r²SCAN predicts that MnAu8In2 [Immm] has a Mn 3d PDOS at EF (states/eV/Mn atom) of 0.27, an Au 5d PDOS at EF (states/eV/Au atom) of 0.098, an In 5s PDOS at EF (states/eV/In atom) of 0.14 and an In 5p PDOS at EF (states/eV/In atom) of 0.42.
r²SCAN gives Ga₃GePt₄Y₂ [P4̄m2] an Y 4d PDOS at EF (states/eV/Y atom) of 0.48, a Pt 5d PDOS at EF (states/eV/Pt atom) of 0.16, a Ga 4s PDOS at EF (states/eV/Ga atom) of 0.027, a Ga 4p PDOS at EF (states/eV/Ga atom) of 0.27, a Ge 4s PDOS at EF (states/eV/Ge atom) of 0.010 and a Ge 4p PDOS at EF (states/eV/Ge atom) of 0.17.
r²SCAN predicts that LaNbRu [P4/nmm] has a La 5d PDOS at EF (states/eV/La atom) of 1.03, a La 4f PDOS at EF (states/eV/La atom) of 0.11, a Nb 4d PDOS at EF (states/eV/Nb atom) of 0.93 and a Ru 4d PDOS at EF (states/eV/Ru atom) of 0.43.
r²SCAN predicts that AgBi₂Mg₅Rh₂ [P4/mbm] has a Rh 4d PDOS at EF (states/eV/Rh atom) of 0.39, an Ag 4d PDOS at EF (states/eV/Ag atom) of 0.023, a Bi 6s PDOS at EF (states/eV/Bi atom) of 0.031 and a Bi 6p PDOS at EF (states/eV/Bi atom) of 0.48.
r²SCAN predicts that ScTiRu2 [Fm-3m] has a Sc 3d PDOS at EF (states/eV/Sc atom) of 0.33, a Ti 3d PDOS at EF (states/eV/Ti atom) of 0.56 and a Ru 4d PDOS at EF (states/eV/Ru atom) of 0.27.
r²SCAN gives Cu₆SiZn₃ [P2₁/m] a Cu 3d PDOS at EF (states/eV/Cu atom) of 0.081, a Zn 3d PDOS at EF (states/eV/Zn atom) of 0.008 and a Si 3p PDOS at EF (states/eV/Si atom) of 0.32.
r²SCAN predicts that Rh2Al8Ge [C2/m] has a Rh 4d PDOS at EF (states/eV/Rh atom) of 0.23, an Al 3p PDOS at EF (states/eV/Al atom) of 0.19, a Ge 4s PDOS at EF (states/eV/Ge atom) of 0.097 and a Ge 4p PDOS at EF (states/eV/Ge atom) of 0.23.
r²SCAN gives MgGaSn4 [P21/c] a Ga 4s PDOS at EF (states/eV/Ga atom) of 0.11, a Ga 4p PDOS at EF (states/eV/Ga atom) of 0.32, a Sn 5s PDOS at EF (states/eV/Sn atom) of 0.074 and a Sn 5p PDOS at EF (states/eV/Sn atom) of 0.41.
r²SCAN gives Ca₃Ga₂Ir₂ [Pbcm] a Ca 3d PDOS at EF (states/eV/Ca atom) of 0.20, an Ir 5d PDOS at EF (states/eV/Ir atom) of 0.33, a Ga 4s PDOS at EF (states/eV/Ga atom) of 0.033 and a Ga 4p PDOS at EF (states/eV/Ga atom) of 0.53.
r²SCAN gives Ga₂PV₆ [P6̄2m] a V 3d PDOS at EF (states/eV/V atom) of 0.78, a Ga 4s PDOS at EF (states/eV/Ga atom) of 0.011, a Ga 4p PDOS at EF (states/eV/Ga atom) of 0.13 and a P 3p PDOS at EF (states/eV/P atom) of 0.044.
r2SCAN+U predicts that Bi4CoFe3O8(AsO4)4 [P-1] has a Bi 6s PDOS at EF (states/eV/Bi atom) of 0.24, a Bi 6p PDOS at EF (states/eV/Bi atom) of 0.052, a Co 3d PDOS at EF (states/eV/Co atom) of 0.054, a Fe 3d PDOS at EF (states/eV/Fe atom) of 0.080, an As 4s PDOS at EF (states/eV/As atom) of 0.004 and an As 4p PDOS at EF (states/eV/As atom) of 0.006.
r²SCAN gives B₂Fe₅SiTa₂ [P4/mbm] a Ta 5d PDOS at EF (states/eV/Ta atom) of 0.27, a Fe 3d PDOS at EF (states/eV/Fe atom) of 0.41, a Si 3p PDOS at EF (states/eV/Si atom) of 0.039 and a B 2p PDOS at EF (states/eV/B atom) of 0.059.